Simulation summary

We ran RPBE//rev-vdW-DF2 on adsorbed SiH3CH3 → adsorbed SiH2CH3 + adsorbed H on Co/Si-terminated CoSi(100) bearing 1.3 iPr-amd ligands per nm² (1.56 nm² cell, iPr-amd: N,N'-diisopropylacetamidinate) and found that its reverse activation barrier from the separately adsorbed products is 0.59 eV and its apparent activation energy relative to the gas-phase reactant is 0.17 eV. When dissociation of adsorbed SiH2Cl2 into adsorbed SiH2Cl and adsorbed Cl on Ni-terminated δ-Ni2Si(100), axes ordered b < a < c, at a PF3 precoverage of 2.9 nm⁻² (1.05 nm² cell) is calculated with rev-vdW-DF2 (remark: this method missed its lab check on clean surfaces' barriers; the layer rearranges into a higher form than its reference, and a lower one may exist; the barrier may be too low, as DFT didn't follow the whole path), the reverse activation barrier from the separately adsorbed products is 1.12 eV, the apparent activation energy relative to the gas-phase reactant is -0.92 eV and the transition-state destabilisation relative to the clean surface, both energies referenced to the gas (positive = less stable) is 0.36 eV. When the dissociation of adsorbed SiH3Cl into adsorbed SiH2Cl and H on W-covered, Si-terminated tetragonal WSi2(112) (18.5 W nm⁻²) (1.24 nm² cell) is calculated with RPBE//rev-vdW-DF2 (remark: an adsorbed state may be short-lived; the surface itself rearranges; the layer rearranges into a higher form than its reference, and a lower one may exist; the layer is metastable; only an estimate, as no saddle converged; a reactant or product has no intact minimum), the reverse activation barrier from the separately adsorbed products is 1.36 eV. We ran RPBE//rev-vdW-DF2 on the reaction Si2H6* → 2 SiH3* on Si-terminated tetragonal MoSi2(112) precovered with 3.6 (Cp) per nm² (1.65 nm² cell) (remark: the layer rearranges into a higher form than its reference, and a lower one may exist; the barrier may be too high, as the path starts above the reactants' lowest state; the search may have missed a lower arrangement of the layer) and found that its reverse activation barrier from the separately adsorbed products is 1.93 eV. We ran r2SCAN+rVV10//rev-vdW-DF2 on the reaction H2* → 2 H* on Si-terminated PtSi(011) (axes b < a < c) precovered with 15.8 Si per nm² (1.58 nm² cell) (remark: the same calculation in rev-vdW-DF2 missed its lab check on clean surfaces' barriers; the surface itself rearranges; the layer rearranges into a lower form than its reference; an adsorbed state may be short-lived; the search may have missed a lower arrangement of the layer) and found that its reverse activation barrier from the separately adsorbed products is 1.85 eV. We ran rev-vdW-DF2 on the reaction SiH2I2* → SiH2I* + I* on Ru/Si-terminated CsCl-type RuSi(110) precovered with 7.2 Cl per nm² (0.97 nm² cell) (remark: this method missed its lab check on clean surfaces' barriers; the layer rearranges into a higher form than its reference, and a lower one may exist; the surface itself rearranges; only an estimate, as no saddle converged) and found that its reverse activation barrier from the separately adsorbed products is 0.84 eV.